CsNaZn3O4 (Cm) by GGA-PBEsol => mean electron effective mass 0.25 m_e